Computed values

crystal  space group  case  method  result
1T'-molybdenum(IV) telluride  -  -  r2SCAN+rVV10  shear modulus μ 18 GPa; elastic modulus (E) 46 GPa
perovskite VSrO₃ (001)  -  sites: 1  RPA, on RPBE's structures  ΔE_ads of CO at the RPA level -0.39 eV
PtCu₆O₈  Immm  -  r2SCAN  volume per atom 11.6 Å³/atom
Ag₁₄Pd₃Eu₂ (101̄0)  R3̄m  -  r2SCAN  WF 3.84 eV
LaAgCs₂Cl₆  Fm3̄m  -  r2SCAN  electronic contribution to the dielectric constant from r2SCAN 2.99
Pt₇IrRu₈Sc₁₅Si  Cm  -  PBEsol  formation energy -0.91 eV per atom
Zn₁₆S₁₅  I4̄3m  Vac_Zn⁰ center  r2SCAN  net magnetic moment of the vacancy supercell relative to the pristine supercell 0.00 μB
sulvanite-type Cu3TaS4  P-43m  -  HSEsol  formation energy -0.75 eV per atom
Mn₂SiN₃  Cmc2₁  -  r2SCAN  density ρ 4.64 g cm⁻³; E_hull (compound itself excluded from the hull) 86 meV/atom; cohesive energy Ec 5.06 eV per atom; DOS(EF) 0.12 per eV per atom
CuMg4Zn4Be6AlTe16  I-4  -  HSE06  calculated bandgap 2.48 eV
ZrAg₃O₄  C2/m  -  r2SCAN  formation energy -1.44 eV per atom
Sr7CuPd8F48  P-1  -  r2SCAN  calculated bandgap 0.90 eV